First-principles data

CaAu4Ag2 [I4/mmm] by DFT-PBEsol => bulk modulus 112 GPa
Al3MnY3SiGe [No. 174] by MS2 => density of states within about 0.4 eV of the Fermi level 0.423 states/eV per atom, spin polarisation near the Fermi level -33.48 %, largest spin moment on one atom 2.390 μB, energy of mixing from Y3MnAl3Ge2 and Y3MnAl3Si2 in the P-62m structure 0.246 meV/atom
Ag3Zr3S8 [No. 166], Hf atom occupying a Zr lattice site, 1 in 6 by DFT-r2SCAN => substitution energy -0.01 eV
ditungsten boride (W2B) [No. 140], Nb atom occupying a W lattice site, 1 in 16 by optB88-vdW => density of states within about 0.4 eV of the Fermi level 0.539 states/eV per atom
Cu2TeBr6 [R-3], sheet, 2 layers by DFT (LDA) => hole mass (harmonic mean over directions) 1.060 m_e
AgCrTi2 [No. 123], (110) surface plane, 6.4 Å film by DFT-PBEsol => density of states within about 0.2 eV of the Fermi level 1.268 states/eV per atom
AgPd5Si [No. 123], Cd atom occupying an Ag lattice site, 1 in 4 by DFT-HSE06 => density of states within about 0.4 eV of the Fermi level 0.276 states/eV per atom
CuCo7Ta3Ti [No. 156], Fe atom occupying a Co lattice site (next to 6 Co), 1 in 21 by DFT-PBEsol => substitution energy -0.10 eV